| crystal | symmetry | case | expt. | functional | result |
|---|---|---|---|---|---|
| ScSn<sub>2</sub>TaO<sub>6</sub> | Amm2 | - | - | TPSS | hole mass (harmonic mean over directions) 0.558 m_e |
| CoRu3Si4 | Pm | +0.75% uniaxial strain along [100] | - | DFT (PBE) | longest distance from Co to its first shell of neighbours 2.433 Å; mean transverse strain -0.255 % |
| SiGe | R-3m | (10-10) plane strained biaxially by +1% | Si0.5Ge0.5 (alloy, amorphous): optical gap = 1.45 eV (film, hydrogenated a-Si,Ge:H, about 50 at.% Ge, glow discharge, Tauc plot) | HSE06 hybrid DFT | theoretical band gap 0.86 eV |
| MnNiAs | Pmm2 | - | - | DFT (PBEsol) | net moment 0.72 μB/atom |
| bcc iron | Im-3m | - | ordered moment = 2.22 μB (bcc, for Fe, polarised neutron diffraction) | r2SCAN meta-GGA | density of states within about 0.2 eV of the Fermi level 0.671 states/eV per atom; mean Fermi velocity 5.076 10⁵ m/s; spin polarisation near the Fermi level -65.94 %; largest spin moment on one atom 2.890 μB |
| Bi2O2Te | R3m | - | - | rev-vdW-DF2 | lattice constant a 3.852 Å; lattice constant c 25.16 Å; density 8.898 g/cm³; mean distance to the nearest neighbour 2.574 Å; shortest distance from Te to its first shell of neighbours 2.978 Å; longest distance from Te to its first shell of neighbours 2.978 Å |
| CrTi5ZrN7 | I4mm | +1.2% shear strain between [001] and [100] | - | DFT (PBEsol) | density of states within about 0.4 eV of the Fermi level 0.416 states/eV per atom; spin polarisation near the Fermi level 1.54 %; largest spin moment on one atom 1.886 μB; energy relative to the unstrained cell 0.613 meV/atom; shear stress 1.694 GPa |
| LaBrCl<sub>2</sub> | Pm | +3% strain applied along the [100] axis | - | DFT (PBEsol) | energy relative to the unstrained cell 2.417 meV/atom; uniaxial stress, positive in tension 0.933 GPa |